First-principles data

Q: What does r2SCAN+rVV10 give for Fm-3m SrF2(110) on P-4m2 InGaAs2(100) [zincblende (110)]?
A: The work of separation is 0.687 J/m², the shortest distance across is 2.27 Å and the interface dipole is -1.93 eV.

Q: What does HSE06 with r2SCAN's spin-orbit shift give for a bilayer with GaSe on top of In2Se3-oct?
A: The calculated lower sheet's gap is 1.50 eV and the calculated upper sheet's gap is 2.98 eV.

Q: What does DFT-r2SCAN give for rock-salt VC (Fm-3m)?
A: The bulk modulus is 323 GPa.

Task: estimate the r2SCAN+rVV10 with HSE06 band edges result for the tetragonal NbP(101)/trigonal CaMg₂N₂(0001) contact (remark: this method failed a lab check: a barrier's change between two metals on one substrate).
Answer: electron barrier 1.67 eV and hole barrier 1.64 eV

Task: estimate the dielectric-dependent PBE0 result for amorphous Zn0.8B0.2O1.1 on GaN (remark: a learned potential made the glass).
Answer: calculated insulator gap 4.20 eV

Task: estimate the r2SCAN+rVV10 result for the cubic ZrN(100)/cubic CoAl(100) interface.
Answer: work of separation 3.80 J/m², shortest distance across 2.00 Å and contact potential -2.16 eV

Q: What does r2SCAN+rVV10 give for the tetragonal Sn(100)/orthorhombic V₃B₄(110) interface?
A: The work of separation is 2.45 J/m², the shortest distance across is 2.38 Å and the contact potential is -0.791 eV.

Q: What does r2SCAN+rVV10 give for the fcc Pb(110)/γ-Sr₂GeSe₄(100) interface?
A: The shortest distance across is 2.95 Å and the interface dipole is 0.826 eV.

Task: estimate the DFT-r2SCAN result for the (10-10) facet of MgZn₄Se₅ (P3m1, trigonal).
Answer: surface energy 0.40 J/m2

Task: estimate the r2SCAN+rVV10 result for Fm-3m Ag(100) on I-4 ZnIn2Te4(100) (remark: this method failed a lab check: work of separation).
Answer: work of separation 0.750 J/m²

Q: What does r2SCAN+rVV10 give for the interface between Ag(111) and MgTiO₃(0001) (remark: this method failed a lab check: a work of adhesion's change between two substrates)?
A: The work of separation is 0.720 J/m², the work of adhesion (at most twice the metal's surface energy) is 0.720 J/m² and the contact angle is 115 degrees.

Q: What does r2SCAN+rVV10 give for the β-WP₂(010)/InSe(0001) [P6₃/mmc] interface (remark: this method failed a lab check: work of separation)?
A: The work of separation is 0.268 J/m².

Task: estimate the r2SCAN+rVV10 result for monolayer WSSe (S side down) on Mo(100).
Answer: unrelaxed work of separation 1.84 J/m², spacing 2.20 Å, work function of the contact 3.91 eV and change of vacuum level on adding the sheet -0.0883 eV

Task: estimate the r2SCAN+rVV10 with HSE06 band edges result for the interface between Ta(110) and SrF₂(111).
Answer: electron barrier 2.36 eV

Q: What does r2SCAN+rVV10 give for YOI on SnSe2?
A: The binding energy is 11.2 meV/Å², the spacing is 3.71 Å and the interface dipole is -0.0737 eV.

Q: What does DFT-r2SCAN give for Cr₄Al (I4/m, tetragonal) (NM calculation)?
A: The energy of formation is 0.13 eV/atom.

Task: estimate the DFT-r2SCAN result for NiSb on amorphous SiO2 (remark: a learned potential made the glass).
Answer: effective work function 4.58 eV, work function of the parted electrode 4.51 eV and unrelaxed work of separation 0.058 J/m²

Q: What does r2SCAN+rVV10 give for I4/mcm KN3(112) on Cmcm KCuO2(010)?
A: The work of separation is 0.334 J/m², the shortest distance across is 2.66 Å and the interface dipole is 2.15 eV.

Q: What does r2SCAN+rVV10 give for the orthorhombic Pb₃O₄(100)/cubic AgBr(110) interface, fit 2?
A: The work of separation is 0.498 J/m², the shortest distance across is 2.23 Å and the interface dipole is -0.697 eV.

Task: estimate the r2SCAN+rVV10 result for the hexagonal ZnO(10-10)/orthorhombic KCuO₂(110) interface.
Answer: work of separation 0.908 J/m², shortest distance across 2.12 Å and interface dipole 3.28 eV

Task: estimate the DFT-r2SCAN result for the interface between Al₃Zr and a-HfO₂ (remark: a learned potential made the glass; this method failed a lab check: effective work function on HfO₂).
Answer: effective work function 3.45 eV

Task: estimate the r2SCAN+rVV10 result for the cubic CsBr(100)/cubic MgSe(100) interface.
Answer: work of separation 0.222 J/m², shortest distance across 2.73 Å and interface dipole -0.0787 eV

Q: What does HSE06 + SOC give for the interface of GaSb with CdMgSe (Cd content 31.25%) (substrate: GaSb(110))?
A: The hole barrier from the first layer into the second is 2.09 eV, the calculated first layer's gap is 0.593 eV and the calculated second layer's gap is 2.52 eV.

Q: What does r2SCAN+rVV10 with HSE06 band edges give for the cubic BAs(110)/trirutile MgSb₂O₆(001) heterojunction, fit 2?
A: The valence offset (film less substrate) is 2.73 eV and the conduction offset (film less substrate) is 1.22 eV.

Q: What does r2SCAN+rVV10 give for the interface between Nb(110) and LaAlO₃(10−10) (remark: this method failed a lab check: a work of adhesion's change between two substrates)?
A: The work of separation is 1.78 J/m², the work of adhesion (at most twice the metal's surface energy) is 1.78 J/m² and the contact angle is 106 degrees.

Q: What does r2SCAN+rVV10 give for the cubic SrPd₂(110)/cubic Rb₂Se(110) interface, fit 2 (remark: this method failed a lab check: work of separation)?
A: The work of separation is 1.02 J/m².

Task: estimate the r2SCAN+rVV10 result for the trigonal Ni₂In₃(01-11)/L12 HfIr₃(110) interface.
Answer: work of separation 3.49 J/m², shortest distance across 2.40 Å and contact potential -0.451 eV

Task: estimate the a dielectric-dependent hybrid + SOC result for the interface of SrHfO₃ with BaSnO₃ (substrate: BaSnO₃(001)).
Answer: hole barrier from the first layer into the second 0.0251 eV, calculated first layer's gap 6.39 eV and calculated second layer's gap 3.04 eV

Q: What does HSE06 + SOC give for the interface of GaN with InGaN (In content 12.5%) (substrate: GaN(0001))?
A: The electron barrier from the first layer into the second is -0.339 eV, the calculated first layer's gap is 3.22 eV and the calculated second layer's gap is 2.75 eV.

Task: estimate the r2SCAN+rVV10 with HSE06 band edges result for the interface between Ir(001) and LiNbO₃(11−20).
Answer: electron barrier 1.35 eV

Task: estimate the r2SCAN+rVV10 result for the orthorhombic Sc₂Se₃(001)/orthorhombic YAlO₃(100) interface, fit 2.
Answer: work of separation 1.39 J/m², shortest distance across 1.95 Å and interface dipole -0.0442 eV

Task: estimate the r2SCAN+rVV10 with HSE06 band edges result for C2/c GdNbO4(110) on Cmce P(010) (remark: 4f levels left out).
Answer: valence offset (film less substrate) -1.65 eV and conduction offset (film less substrate) 3.15 eV